{"formula": "InSbO2", "sg": "R-3m", "xc": "r²SCAN+D3(BJ)", "atomic volume [Å3/atom]": 16}